Crystal, Space group, Theory, Remark, ΔH_mix relative to ScAl (Pm3̄m) and NiAl (Pm3̄m) [meV per atom]
Al₂NiSc, No. 123, r2SCAN, doubtful: it includes the strain energy of another functional's geometry, 157.6